Calculated properties

With DFT (r2SCAN), we obtain for an O vacancy holding one H in amorphous InGaZnO4 of low density (4.75 g/cm³) (charge -1, with H bonded to Ga at 1.61 Å, Zn at 1.74 Å, and 2.71 Å from the nearest O) (remark: a learned potential made the glass; this method's wavenumbers just missed their lab check) a highest-frequency H vibrational mode (harmonic) of 1801 cm^-1 and a net atomic charge of H from Bader analysis of -0.44 e.